Simulation summary

PBEsol (partly with r2SCAN force constants) + T-matrix and Boltzmann transport predicts that a gold-for-indium substitution in ZnInGaO4 in R3m, no. 160 (ordered approximant, 1e20 defects/cc, each with charge +2, excl. free-carrier scattering, directional avg.) (remark: the same calculation in r2SCAN missed its lab check on dopants that give free carriers; the defect's scattering is probably a little low; the change in the bonds probably reaches beyond the atoms calculated; the real, disordered material conducts heat much less well) has a κL (300 K, boundary MFP 20 nm) of 4.78 W/mK, a κL (300 K, boundary MFP 100 nm) of 8.10 W/mK and a κL (300 K, boundary MFP 1000 nm) of 13.6 W/mK. PBEsol (partly with r2SCAN force constants) + T-matrix and Boltzmann transport predicts that a substitutional vanadium atom in Si (1 × 10^20 defects per cm^3, each with charge -1 and 2 unpaired electrons, no phonon scattering by free carriers) (remark: the same calculation in r2SCAN missed its lab check on dopants that give free carriers; leaves out scattering by the defect's spin or reorientation; from a small supercell, whose images affect the defect strongly) has a lattice thermal conductivity κL at 300 K in the mass-only approximation for defect scattering of 108 W/mK and a κ_lat at 300 K with the defect modeled as a pure force-constant perturbation of 73.6 W/mK.